[r2SCAN] InGaZnO4 (amorphous, quench rate = 270 K/ps), Ga atom (bonded to 4 O; 2.74 Å from the defect) at an O vacancy holding one H (charge +1; as H on metal; the missing O was bonded to 2 In and 2 Zn; nearest metals Zn at 1.8 Å, Zn at 1.8 Å, In at 2.6 Å, In at 2.7 Å and Ga at 2.8 Å) (remark: such values missed their lab check; a learned potential made the glass): ⁷¹Ga quadrupole coupling constant (C_Q) = -11.9 MHz, quadrupolar asymmetry = 0.52